First-principles data

ZrSn<sub>2</sub>O<sub>4</sub> (P2<sub>1</sub>/c, no. 14) was studied in r²SCAN+rVV10, where its modulus of elasticity in shear equals 32 GPa and its modulus of elasticity in tension equals 77 GPa.

Ca2AgIO6 (Pnnm) was studied in HSE06, where its E<sub>f</sub> equals -1.50 eV atom⁻¹.